Computed values

With HSE06 on r2SCAN geometries, we obtain for an In atom (neighbours O at 2.13, 2.16, 2.18, 2.20, 2.24 and 2.42 Å; nearest metal Zn at 3.27 Å; 3.95 Å from the defect) at an O vacancy holding one H (charge 0; as H on metal; the missing O was bonded to 2 In and 1 Ga; nearest metals Ga at 1.7 Å, In at 2.6 Å, Ga at 2.9 Å, Zn at 3.2 Å and Ga at 3.5 Å) in low-density amorphous InGaZnO4 (5.53 g/cm³) (remark: a learned potential made the glass; it may ionize in a larger cell; this form is never the stable one in HSE06) a s contribution to the local spin moment in the PAW sphere of 0.006 electrons, a p-electron spin moment of the atom within its PAW sphere of 0.002 electrons and a d component of the site-projected spin magnetisation (PAW sphere) of 0.000 electrons.